DFT results

| formula | symmetry | method | average volume per atom [Å³/atom] |
|---|---|---|---|
| InTe₂ | P-3m1 | r2SCAN+rVV10 | 30.1 |